Calculated properties

We ran evGW0@r²SCAN on an As dopant on a Te site (As$_\text{Te}$) in AuKTe$_2$ (space group P4/mbm, no. 127) (substituted fraction x = 1/16) and found that its computed widest gap near the Fermi level is 1.112 eV and its computed gap between filled and empty levels is 1.112 eV.
When a neutral Be monovacancy (V$_\text{Be}$) in BeSr$_3$N$_2$O (space group P4/mmm, no. 123) (28-atom supercell) is calculated with HSE06 (remark: doubtful), the computed widest gap near the Fermi level is 1.133 eV.